Calculated properties

Formula  Space group  System  Functional  Remark  ²⁷Al nuclear quadrupole coupling constant (NQCC) [MHz]  Spin-up minus spin-down electron count in the atom's Voronoi cell [electrons]
wurtzite aluminum nitride  P63mc, No. 186  defect pair of a Zr substitutional on Al and a Ti substitutional on Al (ZrAl–TiAl), charge +1, spin 1/2, about Cs symmetry, nucleus: Al with 4 N at 1.87 to 1.90 Å, 2.96 Å from the atom with the most spin, mean of 2 alike  r2SCAN on HSE06 geometries  -  3.79  0.002
α-Al2O3  R-3c  Ta on Al's site, charge -3, spin 1/2, about C1 symmetry, nucleus: Al with 4 O at 1.80 to 2.12 Å, 2.67 Å from the atom with the most spin  r2SCAN on HSE06 geometries  this charge is never the stable one  8.76  0.042